DFT results

transition-state theory on optB88-vdW//r2SCAN+rVV10 run on methylated a-SiO2 slab modeling SiOCH, bearing 2.8 Si-CH3 groups and 1.4 OH groups per nm², reaction O-H* + BCl3 → O-BCl2* + HCl, 1.45 nm² cell, gas at 10 Pa (remark: r2SCAN+rVV10 missed its lab check on sticking probabilities; one patch of a glass that a learned potential made; the slab may have a lower form) finished: Arrhenius activation energy of the reaction from the adsorbed state at 250 °C = 0.41 eV, log10 of the forward rate constant from the adsorbed state (s⁻¹) at 250 °C = 9.1, log10(k_rev/s⁻¹) at 250 °C = 2.2, log10 of the reactive sticking coefficient at 250 °C = -4.5